Relaxed structures from a DFT study of a neutral S atom on C's site in H-covered 3C-SiC(001)-2×1

They can include metastable forms and reference structures, such as a clean host or a free molecule. Learned potentials proposed many of the starting structures, and made any amorphous part.

A slab (C111H32SSi112), relaxed in r2SCAN+rVV10 with the first 48 atoms held:
256
Lattice="12.311 0 0 0 12.311 0 0 0 30" pbc="T T F"
H 0.355 1.539 6
H 2.723 1.539 6
H 6.511 1.539 6
H 8.878 1.539 6
H 0.355 4.617 6
H 2.723 4.617 6
H 6.511 4.617 6
H 8.878 4.617 6
H 0.355 7.694 6
H 2.723 7.694 6
H 6.511 7.694 6
H 8.878 7.694 6
H 0.355 10.772 6
H 2.723 10.772 6
H 6.511 10.772 6
H 8.878 10.772 6
C 0.739 1.539 7.01
C 2.339 1.539 7.01
C 6.894 1.539 7.01
C 8.494 1.539 7.01
C 0.739 4.617 7.01
C 2.339 4.617 7.01
C 6.894 4.617 7.01
C 8.494 4.617 7.01
C 0.739 7.694 7.01
C 2.339 7.694 7.01
C 6.894 7.694 7.01
C 8.494 7.694 7.01
C 0.739 10.772 7.01
C 2.339 10.772 7.01
C 6.894 10.772 7.01
C 8.494 10.772 7.01
Si 0 0 7.913
Si 3.078 0 7.913
Si 6.156 0 7.913
Si 9.233 0 7.913
Si 0 3.078 7.913
Si 3.078 3.078 7.913
Si 6.156 3.078 7.913
Si 9.233 3.078 7.913
Si 0 6.156 7.913
Si 3.078 6.156 7.913
Si 6.156 6.156 7.913
Si 9.233 6.156 7.913
Si 0 9.233 7.913
Si 3.078 9.233 7.913
Si 6.156 9.233 7.913
Si 9.233 9.233 7.913
C 4.617 0 8.926
C 10.772 0 8.925
C 4.617 3.078 8.926
C 10.772 3.078 8.925
C 4.617 6.156 8.926
C 10.772 6.156 8.925
C 4.617 9.233 8.926
C 10.772 9.233 8.925
C 1.539 0 9.146
C 7.694 0 9.146
C 1.539 3.078 9.146
C 7.694 3.078 9.146
C 1.539 6.156 9.146
C 7.694 6.156 9.146
C 1.539 9.233 9.146
C 7.694 9.233 9.146
Si 4.617 1.539 10.097
Si 10.772 1.539 10.097
Si 4.617 4.617 10.097
Si 10.772 4.617 10.097
Si 4.617 7.695 10.097
Si 10.772 7.695 10.097
Si 4.617 10.772 10.098
Si 10.771 10.772 10.097
Si 1.539 1.539 10.156
Si 7.694 1.539 10.155
Si 1.539 4.617 10.155
Si 7.694 4.617 10.155
Si 1.539 7.695 10.156
Si 7.694 7.695 10.155
Si 1.54 10.772 10.156
Si 7.694 10.772 10.155
C 3.109 1.539 11.213
C 6.126 1.539 11.211
C 9.263 1.539 11.212
C 12.28 1.538 11.21
C 3.109 4.617 11.212
C 6.126 4.617 11.213
C 9.263 4.617 11.211
C 12.28 4.617 11.211
C 3.109 7.695 11.213
C 6.126 7.695 11.211
C 9.263 7.695 11.212
C 12.28 7.695 11.21
C 3.109 10.772 11.212
C 6.127 10.772 11.213
C 9.263 10.772 11.211
C 12.279 10.772 11.211
Si 6.136 0.001 12.3
Si 12.289 0 12.297
Si 3.1 3.079 12.299
Si 6.134 3.076 12.299
Si 9.254 3.079 12.297
Si 12.288 3.076 12.296
Si 3.1 6.154 12.299
Si 6.134 6.157 12.299
Si 9.254 6.154 12.297
Si 12.288 6.157 12.296
Si 3.101 9.235 12.299
Si 6.135 9.232 12.3
Si 9.254 9.235 12.298
Si 12.289 9.233 12.297
Si 3.101 12.309 12.299
Si 9.254 12.31 12.298
C 4.62 0 13.407
C 7.696 0 13.374
C 10.771 0 13.405
C 1.537 3.076 13.367
C 4.619 3.077 13.406
C 7.695 3.078 13.373
C 10.77 3.078 13.404
C 1.537 6.157 13.367
C 4.619 6.156 13.406
C 7.695 6.155 13.373
C 10.77 6.156 13.404
C 1.539 9.235 13.367
C 4.62 9.234 13.407
C 7.696 9.233 13.374
C 10.771 9.233 13.405
C 1.539 12.309 13.367
Si 1.535 1.536 14.46
Si 4.62 1.539 14.479
Si 7.693 1.539 14.468
Si 10.774 1.539 14.477
Si 1.538 4.617 14.458
Si 4.613 4.617 14.475
Si 7.694 4.617 14.467
Si 10.77 4.617 14.475
Si 1.535 7.697 14.46
Si 4.62 7.694 14.479
Si 7.693 7.694 14.468
Si 10.774 7.694 14.477
Si 1.546 10.772 14.465
Si 4.621 10.772 14.482
Si 7.698 10.772 14.472
Si 10.775 10.772 14.479
C 3.076 1.534 15.557
C 6.158 1.541 15.571
C 9.235 1.541 15.569
C 12.308 1.537 15.56
C 3.076 4.617 15.554
C 6.153 4.617 15.572
C 9.232 4.616 15.569
C 12.306 4.617 15.561
C 3.076 7.7 15.557
C 6.158 7.693 15.571
C 9.235 7.692 15.569
C 12.308 7.696 15.56
C 0.004 10.772 15.561
C 3.086 10.772 15.564
C 6.159 10.772 15.573
C 9.239 10.772 15.568
Si 12.31 0 16.646
Si 3.069 3.075 16.633
Si 9.252 3.078 16.649
Si 12.296 3.073 16.642
Si 3.069 6.158 16.633
Si 9.251 6.154 16.649
Si 12.296 6.16 16.642
Si 12.31 9.233 16.646
Si 6.152 0.005 16.659
Si 6.146 3.074 16.651
Si 6.146 6.16 16.651
Si 3.094 9.236 16.651
Si 6.152 9.228 16.659
Si 9.252 9.235 16.652
Si 3.095 12.308 16.651
Si 9.252 12.309 16.653
C 1.546 -0.001 17.714
C 7.707 0.002 17.722
C 1.527 3.072 17.708
C 4.608 3.053 17.748
C 7.691 3.08 17.741
C 1.527 6.162 17.708
C 4.608 6.181 17.747
C 7.691 6.153 17.741
C 1.546 9.234 17.714
C 7.707 9.23 17.722
C 4.624 0.001 17.771
C 10.771 3.08 17.773
C 10.771 6.153 17.773
C 4.624 9.232 17.771
C 10.785 9.235 17.763
C 10.785 12.309 17.763
Si 4.363 4.617 18.687
Si 7.827 4.616 18.745
Si 1.542 1.536 18.775
Si 7.702 1.529 18.798
Si 1.505 4.617 18.758
Si 1.542 7.697 18.775
Si 7.702 7.704 18.797
Si 1.555 10.772 18.779
Si 7.716 10.772 18.782
Si 4.631 1.531 18.882
Si 10.79 1.531 18.868
Si 10.79 4.617 18.879
Si 4.631 7.703 18.881
Si 10.79 7.702 18.868
Si 4.619 10.772 18.868
Si 10.793 10.772 18.87
C 0.03 1.538 19.925
C 3.067 1.54 19.914
C 6.192 1.507 19.947
C 9.24 1.53 19.921
C 0.014 4.617 19.933
C 2.996 4.617 19.901
C 0.029 7.695 19.925
C 3.067 7.693 19.914
C 6.191 7.725 19.947
C 9.239 7.702 19.921
C 0.037 10.772 19.917
C 3.07 10.772 19.925
C 6.189 10.772 19.898
C 9.244 10.772 19.92
C 9.228 4.616 19.976
S 6.083 4.614 20.193
Si 2.735 3.078 20.942
Si 2.735 6.156 20.942
Si 2.74 0 20.956
Si 8.978 3.039 20.993
Si 0.36 3.073 20.961
Si 0.36 6.16 20.961
Si 8.978 6.193 20.993
Si 0.36 9.236 20.956
Si 2.74 9.233 20.956
Si 8.907 9.244 20.96
Si 6.533 9.277 20.966
Si 0.36 12.308 20.956
Si 6.534 12.266 20.967
Si 8.906 12.3 20.96
Si 6.684 2.692 21.287
Si 6.679 6.533 21.28
H 3.514 3.12 22.211
H 3.513 6.113 22.211
H 3.456 0.012 22.259
H 9.734 3.071 22.268
H 11.98 3.076 22.275
H 9.73 6.163 22.268
H 11.979 6.157 22.274
H 3.456 9.221 22.258
H 9.611 9.236 22.268
H 11.958 9.238 22.259
H 5.798 9.308 22.258
H 5.798 12.233 22.258
H 9.611 12.307 22.268
H 11.958 12.306 22.259
H 5.866 2.833 22.514
H 5.867 6.4 22.511

A slab (C111H32SSi112), relaxed in r2SCAN+rVV10 with the first 48 atoms held:
256
Lattice="12.311 0 0 0 12.311 0 0 0 30" pbc="T T F"
H 0.355 1.539 6
H 2.723 1.539 6
H 6.511 1.539 6
H 8.878 1.539 6
H 0.355 4.617 6
H 2.723 4.617 6
H 6.511 4.617 6
H 8.878 4.617 6
H 0.355 7.694 6
H 2.723 7.694 6
H 6.511 7.694 6
H 8.878 7.694 6
H 0.355 10.772 6
H 2.723 10.772 6
H 6.511 10.772 6
H 8.878 10.772 6
C 0.739 1.539 7.01
C 2.339 1.539 7.01
C 6.894 1.539 7.01
C 8.494 1.539 7.01
C 0.739 4.617 7.01
C 2.339 4.617 7.01
C 6.894 4.617 7.01
C 8.494 4.617 7.01
C 0.739 7.694 7.01
C 2.339 7.694 7.01
C 6.894 7.694 7.01
C 8.494 7.694 7.01
C 0.739 10.772 7.01
C 2.339 10.772 7.01
C 6.894 10.772 7.01
C 8.494 10.772 7.01
Si 0 0 7.913
Si 3.078 0 7.913
Si 6.156 0 7.913
Si 9.233 0 7.913
Si 0 3.078 7.913
Si 3.078 3.078 7.913
Si 6.156 3.078 7.913
Si 9.233 3.078 7.913
Si 0 6.156 7.913
Si 3.078 6.156 7.913
Si 6.156 6.156 7.913
Si 9.233 6.156 7.913
Si 0 9.233 7.913
Si 3.078 9.233 7.913
Si 6.156 9.233 7.913
Si 9.233 9.233 7.913
C 4.617 0 8.926
C 10.772 0 8.925
C 4.617 3.078 8.925
C 10.772 3.078 8.925
C 4.617 6.156 8.925
C 10.772 6.156 8.925
C 4.617 9.233 8.925
C 10.772 9.233 8.925
C 1.539 0 9.147
C 7.694 0 9.146
C 1.539 3.078 9.146
C 7.694 3.078 9.146
C 1.539 6.156 9.146
C 7.694 6.156 9.146
C 1.539 9.233 9.146
C 7.694 9.233 9.146
Si 4.617 1.539 10.098
Si 10.772 1.539 10.098
Si 4.617 4.617 10.098
Si 10.771 4.617 10.097
Si 4.617 7.694 10.098
Si 10.772 7.695 10.097
Si 4.618 10.772 10.098
Si 10.772 10.772 10.098
Si 1.539 1.539 10.156
Si 7.694 1.539 10.156
Si 1.539 4.617 10.155
Si 7.694 4.617 10.155
Si 1.539 7.695 10.156
Si 7.694 7.695 10.155
Si 1.539 10.772 10.156
Si 7.695 10.772 10.156
C 3.108 1.538 11.212
C 6.126 1.539 11.212
C 9.263 1.539 11.212
C 12.28 1.539 11.211
C 3.108 4.617 11.211
C 6.125 4.617 11.211
C 9.263 4.618 11.211
C 12.28 4.618 11.21
C 3.109 7.694 11.211
C 6.126 7.695 11.212
C 9.263 7.695 11.211
C 12.281 7.695 11.211
C 3.109 10.771 11.212
C 6.126 10.771 11.212
C 9.263 10.772 11.211
C 12.28 10.771 11.21
Si 9.254 -0.001 12.299
Si 3.099 3.079 12.298
Si 6.134 3.079 12.298
Si 9.253 3.079 12.297
Si 12.287 3.079 12.296
Si 3.099 6.156 12.299
Si 6.134 6.156 12.299
Si 9.254 6.157 12.298
Si 12.288 6.157 12.297
Si 3.102 9.232 12.3
Si 6.136 9.233 12.3
Si 9.255 9.233 12.3
Si 12.29 9.233 12.299
Si 3.101 12.309 12.299
Si 6.136 12.31 12.3
Si 12.289 12.309 12.297
C 7.696 -0.001 13.372
C 10.772 -0.001 13.404
C 1.536 3.079 13.366
C 4.617 3.079 13.404
C 7.694 3.08 13.371
C 10.77 3.081 13.403
C 1.538 6.157 13.368
C 4.617 6.156 13.405
C 7.694 6.157 13.371
C 10.771 6.158 13.404
C 1.54 9.232 13.369
C 4.62 9.231 13.407
C 7.696 9.233 13.373
C 10.772 9.233 13.404
C 1.538 12.306 13.366
C 4.619 12.308 13.406
Si 1.533 1.535 14.458
Si 4.617 1.537 14.477
Si 7.695 1.54 14.467
Si 10.772 1.54 14.476
Si 1.533 4.618 14.465
Si 4.615 4.618 14.48
Si 7.694 4.62 14.47
Si 10.768 4.621 14.48
Si 1.538 7.695 14.47
Si 4.621 7.694 14.485
Si 7.695 7.695 14.475
Si 10.772 7.696 14.482
Si 1.544 10.768 14.471
Si 4.623 10.768 14.486
Si 7.698 10.77 14.476
Si 10.775 10.771 14.483
C 3.071 1.529 15.547
C 6.155 1.54 15.563
C 9.236 1.544 15.562
C 12.307 1.539 15.556
C 3.075 4.617 15.561
C 6.152 4.621 15.568
C 9.231 4.625 15.57
C 12.303 4.62 15.563
C 3.081 7.695 15.563
C 6.156 7.692 15.573
C 9.236 7.698 15.569
C 12.308 7.696 15.563
C 0.004 10.771 15.561
C 3.086 10.764 15.567
C 6.159 10.767 15.571
C 9.24 10.771 15.567
Si 9.252 0.002 16.648
Si 12.307 0 16.645
Si 3.063 3.061 16.623
Si 6.143 3.079 16.642
Si 9.247 3.081 16.647
Si 12.29 3.077 16.643
Si 3.075 6.163 16.646
Si 3.092 12.306 16.647
Si 6.151 -0.001 16.653
Si 6.146 6.158 16.662
Si 9.245 6.169 16.662
Si 12.291 6.161 16.653
Si 3.103 9.226 16.666
Si 6.156 9.228 16.674
Si 9.248 9.233 16.667
Si 12.307 9.234 16.655
C 7.707 0.008 17.706
C 4.596 3.046 17.732
C 1.525 3.072 17.704
C 7.688 3.088 17.725
C 1.528 6.157 17.712
C 7.689 6.174 17.744
C 1.547 9.229 17.717
C 7.707 9.228 17.731
C 1.544 12.308 17.71
C 10.785 0.006 17.755
C 10.768 3.085 17.77
C 4.611 6.16 17.77
C 10.768 6.161 17.781
C 4.63 9.217 17.784
C 10.786 9.237 17.768
C 4.617 12.309 17.756
Si 4.439 4.587 18.742
Si 7.8 4.636 18.746
Si 1.538 1.533 18.776
Si 7.705 1.534 18.781
Si 1.494 4.614 18.768
Si 1.547 7.694 18.79
Si 1.553 10.768 18.784
Si 7.708 10.776 18.785
Si 4.615 1.521 18.873
Si 10.781 1.536 18.868
Si 10.771 4.623 18.89
Si 4.665 7.692 18.945
Si 7.68 7.714 18.861
Si 10.773 7.709 18.896
Si 4.635 10.769 18.874
Si 10.789 10.781 18.87
C 0.024 1.536 19.917
C 3.059 1.535 19.912
C 6.184 1.508 19.913
C 9.226 1.542 19.915
C 0.007 4.616 19.937
C 3.003 4.603 19.885
C 0.031 7.692 19.931
C 3.066 7.688 19.921
C 9.233 7.719 19.943
C 0.036 10.771 19.916
C 3.073 10.769 19.919
C 6.189 10.792 19.881
C 9.248 10.794 19.903
C 9.207 4.628 19.956
C 6.196 7.745 20.015
S 6.089 4.707 20.146
Si 2.724 3.071 20.941
Si 2.748 6.147 20.942
Si 6.517 12.268 20.94
Si 0.346 3.07 20.961
Si 8.934 3.064 20.966
Si 0.371 6.158 20.971
Si 8.945 6.199 21.04
Si 0.362 9.236 20.962
Si 2.746 9.229 20.961
Si 6.555 9.313 21.049
Si 8.889 9.282 20.982
Si 0.356 12.306 20.955
Si 2.738 12.304 20.955
Si 8.903 12.305 20.951
Si 6.576 2.833 21.132
Si 6.859 6.978 21.728
H 5.797 0.002 22.239
H 3.484 3.118 22.217
H 3.522 6.085 22.209
H 9.891 6.12 22.18
H 3.453 0.013 22.257
H 9.609 0.021 22.257
H 11.955 0 22.258
H 9.641 3.074 22.268
H 11.955 3.062 22.269
H 12.035 6.153 22.304
H 3.467 9.223 22.26
H 11.962 9.242 22.265
H 9.622 9.306 22.272
H 5.805 9.643 22.291
H 5.828 2.84 22.409
H 5.914 6.079 22.456

A slab (C111H32SSi112), relaxed in r2SCAN+rVV10 with the first 48 atoms held:
256
Lattice="12.311 0 0 0 12.311 0 0 0 30" pbc="T T F"
H 0.355 1.539 6
H 2.723 1.539 6
H 6.511 1.539 6
H 8.878 1.539 6
H 0.355 4.617 6
H 2.723 4.617 6
H 6.511 4.617 6
H 8.878 4.617 6
H 0.355 7.694 6
H 2.723 7.694 6
H 6.511 7.694 6
H 8.878 7.694 6
H 0.355 10.772 6
H 2.723 10.772 6
H 6.511 10.772 6
H 8.878 10.772 6
C 0.739 1.539 7.01
C 2.339 1.539 7.01
C 6.894 1.539 7.01
C 8.494 1.539 7.01
C 0.739 4.617 7.01
C 2.339 4.617 7.01
C 6.894 4.617 7.01
C 8.494 4.617 7.01
C 0.739 7.694 7.01
C 2.339 7.694 7.01
C 6.894 7.694 7.01
C 8.494 7.694 7.01
C 0.739 10.772 7.01
C 2.339 10.772 7.01
C 6.894 10.772 7.01
C 8.494 10.772 7.01
Si 0 0 7.913
Si 3.078 0 7.913
Si 6.156 0 7.913
Si 9.233 0 7.913
Si 0 3.078 7.913
Si 3.078 3.078 7.913
Si 6.156 3.078 7.913
Si 9.233 3.078 7.913
Si 0 6.156 7.913
Si 3.078 6.156 7.913
Si 6.156 6.156 7.913
Si 9.233 6.156 7.913
Si 0 9.233 7.913
Si 3.078 9.233 7.913
Si 6.156 9.233 7.913
Si 9.233 9.233 7.913
C 4.617 0 8.927
C 10.772 0 8.925
C 4.617 3.077 8.928
C 10.772 3.077 8.926
C 4.617 6.155 8.928
C 10.772 6.156 8.927
C 4.617 9.234 8.928
C 10.772 9.234 8.926
C 1.539 0 9.145
C 7.694 0 9.145
C 1.539 3.077 9.148
C 7.694 3.077 9.148
C 1.539 6.155 9.146
C 7.694 6.155 9.146
C 1.539 9.234 9.148
C 7.694 9.234 9.148
Si 4.617 1.54 10.1
Si 10.772 1.539 10.097
Si 4.617 4.614 10.1
Si 10.772 4.613 10.098
Si 4.617 7.697 10.1
Si 10.772 7.698 10.098
Si 4.617 10.771 10.1
Si 10.772 10.772 10.097
Si 1.539 1.536 10.156
Si 7.694 1.536 10.156
Si 1.539 4.618 10.156
Si 7.695 4.618 10.156
Si 1.539 7.693 10.156
Si 7.695 7.693 10.156
Si 1.539 10.775 10.156
Si 7.694 10.775 10.156
C 3.107 1.536 11.215
C 6.126 1.536 11.215
C 9.264 1.535 11.211
C 12.281 1.535 11.211
C 3.107 4.616 11.215
C 6.126 4.616 11.215
C 9.264 4.615 11.212
C 12.28 4.615 11.212
C 3.107 7.695 11.215
C 6.126 7.695 11.215
C 9.264 7.696 11.212
C 12.28 7.696 11.212
C 3.107 10.775 11.215
C 6.126 10.775 11.215
C 9.263 10.776 11.211
C 12.281 10.776 11.211
Si 3.098 0 12.301
Si 6.135 0 12.301
Si 9.253 0 12.299
Si 12.291 0 12.299
Si 3.1 3.075 12.294
Si 6.133 3.075 12.294
Si 9.26 3.073 12.291
Si 12.285 3.073 12.291
Si 3.094 6.155 12.293
Si 6.139 6.155 12.293
Si 9.256 6.155 12.29
Si 12.288 6.155 12.291
Si 3.1 9.235 12.294
Si 6.133 9.236 12.294
Si 9.259 9.238 12.291
Si 12.285 9.238 12.291
C 1.54 0 13.377
C 4.616 0 13.414
C 7.693 0 13.377
C 10.772 0 13.41
C 1.534 3.07 13.368
C 4.617 3.075 13.405
C 7.699 3.07 13.368
C 10.772 3.075 13.403
C 1.536 6.155 13.367
C 4.617 6.155 13.412
C 7.698 6.155 13.367
C 10.772 6.155 13.408
C 1.534 9.241 13.368
C 4.617 9.236 13.405
C 7.699 9.241 13.368
C 10.772 9.236 13.403
Si 1.537 1.533 14.475
Si 4.616 1.544 14.488
Si 7.696 1.533 14.475
Si 10.772 1.542 14.484
Si 1.515 4.611 14.451
Si 4.617 4.606 14.471
Si 7.718 4.612 14.451
Si 10.772 4.608 14.478
Si 1.516 7.699 14.451
Si 4.617 7.705 14.471
Si 7.717 7.699 14.451
Si 10.772 7.703 14.478
Si 1.537 10.777 14.475
Si 4.617 10.767 14.488
Si 7.696 10.777 14.475
Si 10.772 10.769 14.484
C 3.069 4.59 15.549
C 6.164 4.59 15.549
C 3.07 7.721 15.549
C 6.163 7.721 15.549
C 3.08 1.538 15.576
C 6.153 1.538 15.576
C 9.235 1.539 15.572
C 12.309 1.539 15.572
C 9.241 4.612 15.57
C 12.303 4.612 15.57
C 9.241 7.698 15.57
C 12.303 7.699 15.57
C 3.08 10.773 15.576
C 6.153 10.773 15.576
C 9.235 10.772 15.572
C 12.309 10.772 15.572
Si 2.819 6.156 16.465
Si 6.413 6.155 16.465
Si 9.265 6.155 16.645
Si 12.279 6.155 16.645
Si 3.081 0 16.657
Si 6.152 0 16.657
Si 9.241 0 16.652
Si 12.303 0 16.652
Si 3.087 3.066 16.661
Si 6.146 3.066 16.661
Si 9.253 3.075 16.654
Si 12.291 3.075 16.654
Si 3.087 9.245 16.661
Si 6.146 9.245 16.661
Si 9.253 9.235 16.654
Si 12.291 9.236 16.654
C 1.538 0 17.727
C 7.696 0 17.727
C 1.538 3.078 17.729
C 7.695 3.078 17.729
C 1.507 6.155 17.744
C 7.726 6.155 17.744
C 1.538 9.233 17.729
C 7.695 9.233 17.729
C 4.617 0 17.781
C 10.772 0 17.77
C 4.616 3.048 17.795
C 10.772 3.077 17.78
S 4.617 6.156 17.794
C 10.772 6.155 17.779
C 10.772 9.233 17.78
C 4.616 9.263 17.795
Si 1.534 1.532 18.793
Si 7.699 1.532 18.793
Si 1.528 4.609 18.8
Si 7.705 4.609 18.8
Si 1.528 7.702 18.8
Si 7.705 7.702 18.8
Si 1.534 10.779 18.793
Si 7.699 10.779 18.793
Si 4.617 1.508 18.906
Si 10.772 1.536 18.876
Si 10.772 4.611 18.882
Si 10.772 7.7 18.882
Si 4.616 10.803 18.906
Si 10.772 10.775 18.876
Si 4.616 4.363 19.092
Si 4.616 7.948 19.092
C 0.013 1.535 19.929
C 3.049 1.534 19.944
C 6.184 1.534 19.944
C 9.22 1.535 19.929
C 0.016 4.614 19.938
C 9.217 4.614 19.938
C 0.016 7.697 19.938
C 9.217 7.697 19.937
C 0.013 10.776 19.929
C 3.049 10.777 19.944
C 6.184 10.777 19.944
C 9.22 10.776 19.929
C 3.031 4.598 19.981
C 6.202 4.598 19.982
C 3.031 7.713 19.982
C 6.202 7.713 19.982
Si 0.336 0 20.969
Si 2.712 0 20.981
Si 6.521 0 20.981
Si 8.897 0 20.969
Si 2.69 3.044 21.01
Si 6.543 3.044 21.011
Si 0.321 3.067 20.971
Si 8.912 3.067 20.971
Si 0.339 6.155 20.97
Si 2.712 6.156 21.002
Si 6.521 6.156 21.002
Si 8.894 6.155 20.97
Si 0.32 9.244 20.971
Si 8.912 9.244 20.971
Si 2.69 9.267 21.011
Si 6.543 9.267 21.011
H 3.439 0 22.278
H 5.794 0 22.278
H 9.62 0 22.267
H 11.924 0 22.267
H 3.419 3.054 22.305
H 5.814 3.054 22.305
H 9.624 3.071 22.273
H 11.92 3.071 22.273
H 3.453 6.156 22.29
H 5.779 6.156 22.29
H 9.618 6.156 22.268
H 11.926 6.155 22.268
H 9.624 9.239 22.273
H 11.92 9.24 22.274
H 3.419 9.257 22.305
H 5.814 9.257 22.305

A slab (C111H32SSi112), relaxed in r2SCAN+rVV10 with the first 48 atoms held:
256
Lattice="12.311 0 0 0 12.311 0 0 0 30" pbc="T T F"
H 0.355 1.539 6
H 2.723 1.539 6
H 6.511 1.539 6
H 8.878 1.539 6
H 0.355 4.617 6
H 2.723 4.617 6
H 6.511 4.617 6
H 8.878 4.617 6
H 0.355 7.694 6
H 2.723 7.694 6
H 6.511 7.694 6
H 8.878 7.694 6
H 0.355 10.772 6
H 2.723 10.772 6
H 6.511 10.772 6
H 8.878 10.772 6
C 0.739 1.539 7.01
C 2.339 1.539 7.01
C 6.894 1.539 7.01
C 8.494 1.539 7.01
C 0.739 4.617 7.01
C 2.339 4.617 7.01
C 6.894 4.617 7.01
C 8.494 4.617 7.01
C 0.739 7.694 7.01
C 2.339 7.694 7.01
C 6.894 7.694 7.01
C 8.494 7.694 7.01
C 0.739 10.772 7.01
C 2.339 10.772 7.01
C 6.894 10.772 7.01
C 8.494 10.772 7.01
Si 0 0 7.913
Si 3.078 0 7.913
Si 6.156 0 7.913
Si 9.233 0 7.913
Si 0 3.078 7.913
Si 3.078 3.078 7.913
Si 6.156 3.078 7.913
Si 9.233 3.078 7.913
Si 0 6.156 7.913
Si 3.078 6.156 7.913
Si 6.156 6.156 7.913
Si 9.233 6.156 7.913
Si 0 9.233 7.913
Si 3.078 9.233 7.913
Si 6.156 9.233 7.913
Si 9.233 9.233 7.913
C 4.617 0 8.926
C 10.772 0 8.926
C 4.617 3.078 8.927
C 10.772 3.078 8.927
C 4.617 6.156 8.927
C 10.772 6.156 8.927
C 4.617 9.234 8.927
C 10.772 9.234 8.927
C 1.539 0 9.145
C 7.694 0 9.147
C 1.539 3.077 9.144
C 7.694 3.077 9.146
C 1.539 6.156 9.147
C 7.694 6.156 9.149
C 1.539 9.234 9.144
C 7.694 9.234 9.146
Si 4.617 1.536 10.099
Si 10.772 1.536 10.099
Si 4.616 4.618 10.1
Si 10.772 4.618 10.1
Si 4.616 7.693 10.1
Si 10.772 7.693 10.1
Si 4.617 10.775 10.099
Si 10.772 10.775 10.099
Si 1.539 1.538 10.154
Si 7.694 1.539 10.156
Si 1.539 4.614 10.154
Si 7.694 4.614 10.156
Si 1.539 7.697 10.154
Si 7.694 7.697 10.156
Si 1.539 10.773 10.154
Si 7.694 10.772 10.156
C 3.106 1.537 11.211
C 6.127 1.538 11.214
C 9.262 1.538 11.214
C 12.283 1.537 11.211
C 3.106 4.614 11.212
C 6.127 4.615 11.215
C 9.262 4.615 11.215
C 12.283 4.614 11.212
C 3.106 7.697 11.212
C 6.127 7.696 11.215
C 9.262 7.696 11.215
C 12.283 7.697 11.212
C 3.106 10.775 11.211
C 6.127 10.773 11.214
C 9.262 10.773 11.214
C 12.283 10.775 11.211
Si 3.099 0 12.298
Si 6.134 0 12.3
Si 9.255 0 12.3
Si 12.29 0 12.298
Si 3.093 3.073 12.292
Si 6.136 3.075 12.296
Si 9.253 3.076 12.296
Si 12.295 3.073 12.292
Si 3.096 6.156 12.29
Si 6.131 6.156 12.293
Si 9.258 6.156 12.293
Si 12.292 6.156 12.29
Si 3.093 9.238 12.292
Si 6.136 9.236 12.296
Si 9.253 9.235 12.296
Si 12.295 9.238 12.292
C 1.539 0 13.377
C 4.617 0 13.406
C 7.694 0 13.38
C 10.772 0 13.406
C 1.539 3.075 13.371
C 4.612 3.07 13.401
C 7.694 3.076 13.375
C 10.777 3.07 13.401
C 1.539 6.156 13.374
C 4.613 6.156 13.398
C 7.694 6.156 13.377
C 10.776 6.156 13.398
C 1.539 9.237 13.371
C 4.612 9.242 13.401
C 7.694 9.235 13.375
C 10.777 9.242 13.401
Si 1.539 1.541 14.475
Si 4.614 1.532 14.484
Si 7.694 1.543 14.479
Si 10.774 1.532 14.484
Si 1.539 4.607 14.468
Si 4.594 4.611 14.461
Si 7.694 4.609 14.463
Si 10.795 4.611 14.461
Si 1.539 7.704 14.468
Si 4.594 7.701 14.461
Si 7.694 7.702 14.463
Si 10.795 7.701 14.461
Si 1.539 10.77 14.475
Si 4.614 10.779 14.484
Si 7.694 10.768 14.479
Si 10.775 10.779 14.484
C 3.081 1.538 15.572
C 6.151 1.537 15.574
C 9.237 1.537 15.574
C 12.308 1.538 15.572
C 0.002 4.612 15.569
C 3.076 4.612 15.569
C 6.141 4.595 15.551
C 9.248 4.595 15.551
C 0.002 7.699 15.568
C 3.076 7.699 15.569
C 6.141 7.716 15.551
C 9.248 7.716 15.551
C 3.081 10.773 15.572
C 6.151 10.775 15.574
C 9.238 10.775 15.574
C 12.308 10.773 15.572
Si 5.878 6.155 16.485
Si 9.511 6.155 16.485
Si 0.011 6.156 16.645
Si 3.066 6.156 16.645
Si 3.092 0 16.658
Si 6.138 0 16.66
Si 9.251 0 16.66
Si 12.297 0 16.658
Si 3.081 3.074 16.654
Si 6.14 3.066 16.657
Si 9.249 3.066 16.657
Si 12.307 3.074 16.654
Si 3.081 9.237 16.654
Si 6.14 9.245 16.656
Si 9.249 9.245 16.656
Si 12.308 9.237 16.654
C 1.539 0 17.723
C 7.694 0 17.727
C 7.694 3.045 17.724
C 1.539 3.077 17.724
C 1.539 6.156 17.724
S 7.694 6.155 17.74
C 1.539 9.234 17.724
C 7.694 9.265 17.722
C 4.617 0 17.782
C 10.772 0 17.782
C 4.617 3.077 17.779
C 10.771 3.077 17.779
C 4.584 6.156 17.797
C 10.805 6.156 17.797
C 4.617 9.234 17.779
C 10.771 9.234 17.779
Si 1.539 1.54 18.789
Si 7.694 1.515 18.806
Si 1.539 4.611 18.788
Si 1.539 7.701 18.788
Si 1.539 10.771 18.789
Si 7.694 10.794 18.807
Si 4.613 1.533 18.889
Si 10.776 1.533 18.889
Si 4.601 4.606 18.893
Si 10.787 4.606 18.893
Si 4.602 7.705 18.893
Si 10.787 7.705 18.893
Si 4.613 10.778 18.889
Si 10.776 10.778 18.889
Si 7.694 4.354 18.991
Si 7.694 7.956 18.991
C 0.022 1.539 19.93
C 3.056 1.539 19.93
C 6.171 1.533 19.941
C 9.218 1.533 19.941
C 0.027 4.616 19.93
C 3.051 4.615 19.93
C 0.027 7.696 19.93
C 3.051 7.696 19.93
C 0.022 10.772 19.93
C 3.056 10.772 19.93
C 6.171 10.778 19.942
C 9.218 10.778 19.942
C 6.144 4.597 19.985
C 9.244 4.597 19.985
C 6.144 7.713 19.985
C 9.245 7.713 19.985
Si 0.349 0 20.965
Si 2.728 0 20.965
Si 6.503 0 20.978
Si 8.886 0 20.978
Si 6.494 3.038 21.017
Si 8.895 3.038 21.017
Si 0.351 3.075 20.966
Si 2.726 3.075 20.966
Si 0.349 6.156 20.965
Si 2.728 6.156 20.965
Si 6.504 6.155 20.994
Si 8.885 6.155 20.994
Si 0.351 9.236 20.966
Si 2.726 9.236 20.967
Si 6.494 9.273 21.018
Si 8.895 9.273 21.018
H 3.443 0.001 22.268
H 5.799 0.001 22.286
H 9.59 0.001 22.286
H 11.946 0 22.268
H 5.773 3.03 22.317
H 9.616 3.03 22.317
H 3.456 3.082 22.262
H 11.933 3.082 22.262
H 3.45 6.155 22.264
H 5.812 6.154 22.307
H 9.576 6.153 22.307
H 11.939 6.155 22.263
H 3.455 9.229 22.262
H 11.933 9.229 22.262
H 5.767 9.283 22.315
H 9.622 9.284 22.315
